Crystal, Symmetry, Method, Result
monoclinic RbCaMnI5, C2/c, r2SCAN+U+rVV10, nearest neighbours (Mn–I) 2.71 Å; nearest neighbours (Ca–I) 3.00 Å; nearest neighbours (Rb–I) 3.58 Å
triclinic Ag3ZnIn, P-1, r²SCAN, nearest neighbours (Ag–Zn) 2.65 Å; nearest neighbours (Ag–In) 2.91 Å
trigonal YRhPt2Si2, P-3m1, r²SCAN, nearest neighbours (Pt–Si) 2.40 Å; nearest neighbours (Rh–Si) 2.65 Å; nearest neighbours (Y–Pt) 3.07 Å
tetragonal SrTiNiAs2, I-4m2, r²SCAN, nearest neighbours (Ni–As) 2.46 Å; nearest neighbours (Ti–As) 2.46 Å; nearest neighbours (Sr–As) 3.32 Å
K2Mg[B6O7(OH)6]2·4H2O, P-1, r²SCAN, nearest neighbours (H–O) 0.97 Å; nearest neighbours (B–O) 1.35 Å; nearest neighbours (Mg–O) 2.05 Å; nearest neighbours (K–O) 2.72 Å
UTcNi2, P4/mmm, r²SCAN, nearest neighbours (Ni–Ni) 2.67 Å; nearest neighbours (U–Tc) 2.67 Å
orthorhombic Hf3FeB7, Cmcm, r²SCAN, nearest neighbours (B–B) 1.74 Å; nearest neighbours (Fe–B) 2.19 Å; nearest neighbours (Hf–B) 2.45 Å
cubic discandium carbide (Sc2C), Fd-3m, r²SCAN, nearest neighbours (Sc–C) 2.29 Å